[r²SCAN+rVV10] InSiSe₃ [No. 162]: computed band gap = 1.3 eV
[r²SCAN+DMFT at 600 K with J = 0.3 eV and a fixed double counting, paramagnetic, with an assumed rate for phonons] L21 MnRu₂Ge, j: 0.3, double counting: fixed, bands: r2scan, kelvin: 600: paramagnet's resistivity at 600 K by DMFT = 136 μΩ cm
[r2SCAN] (301) BiAl₃Ga₂Sb₃As surface [No. 1]: surface energy = 0.6 J/m²
[derived from perturbation theory for the dielectric response (r²SCAN)] SnPbTe₂ [No. 166]: largest principal refractive index = 5.78, mean Born charge of Sn = 6.57 e